DFT (LDA) run on RbH (P63/mmc) finished: lowest optical phonon at the zone centre (negative if imaginary) = 56.24 cm⁻¹
PET-OMat-S (machine-learned potential) run on HfVN2 (P-6m2) finished: lowest optical phonon at the zone centre (negative if imaginary) = 164.8 cm⁻¹
DFT-PBE run on NaFeAs (P4/nmm), +1% strain applied along the [001] axis (remark: doubtful) finished: lowest optical phonon at the zone centre (negative if imaginary) = 138.3 cm⁻¹
r2SCAN+D3(BJ)-ATM run on InGa3TeSe3 (P3m1) finished: lowest optical phonon at the zone centre (negative if imaginary) = 16.51 cm⁻¹
PET-MAD-S 1.6 (machine-learned potential) run on In2AlPSb2 (C2/m) finished: lowest optical phonon at the zone centre (negative if imaginary) = -202.6 cm⁻¹
SevenNet-l3i5 (machine-learned potential) run on Ge7Sn3 (Imm2) finished: lowest optical phonon at the zone centre (negative if imaginary) = 44.84 cm⁻¹
PET-MAD-S 1.6 (machine-learned potential) run on Zr3Si5Ge8 (Pmm2) finished: lowest optical phonon at the zone centre (negative if imaginary) = -64.50 cm⁻¹
MACE-MPA-0 (machine-learned potential) run on TaNbIr2 (P4/mmm), biaxial ε∥ = +0.8%, (001) plane finished: lowest optical phonon at the zone centre (negative if imaginary) = 72.00 cm⁻¹
DFT-PBE run on BScN2 (P-4m2) finished: lowest optical phonon at the zone centre (negative if imaginary) = 198.0 cm⁻¹
PET-OMat-S (machine-learned potential) run on Pd3P (I-4) finished: lowest optical phonon at the zone centre (negative if imaginary) = 45.33 cm⁻¹
DFT-PBE run on AlGa (P4/mmm), at 8 GPa finished: lowest optical phonon at the zone centre (negative if imaginary) = 158.3 cm⁻¹
DFT-PBE run on SrAuAs (P63/mmc), biaxial ε∥ = +1.5%, (10-10) plane finished: lowest optical phonon at the zone centre (negative if imaginary) = 44.36 cm⁻¹
DFT (r2SCAN) run on B19 TiPd (Pmma), +4.5% uniaxial strain along [010] finished: lowest optical phonon at the zone centre (negative if imaginary) = 78.59 cm⁻¹
DFT-PBEsol run on cubic LaAlO3 (Pm-3m), +1.5% biaxial strain in the (111) plane finished: lowest optical phonon at the zone centre (negative if imaginary) = 144.9 cm⁻¹
DFT-PBEsol run on fluorite CaF2, at 2.5 GPa finished: lowest optical phonon at the zone centre (negative if imaginary) = 269.6 cm⁻¹, mean electronic relative permittivity = 2.336, long-wavelength refractive index (mean over directions) = 1.528, birefringence (extraordinary less ordinary index) = 0.000; vs experiment: CaF2 (Fm-3m): size of the birefringence 0.0025 (evaporated film, from columnar microstructure, optic axis normal to film); CaF2 (Fm-3m) at ambient pressure: electronic permittivity 2.04, refractive index 1.434 (average index)
DFT-PBEsol run on cubic perovskite BiAlO3 (Pm-3m) finished: lowest optical phonon at the zone centre (negative if imaginary) = -164.2 cm⁻¹, mean electronic relative permittivity = 8.161, long-wavelength refractive index (mean over directions) = 2.857, birefringence (extraordinary less ordinary index) = 0.000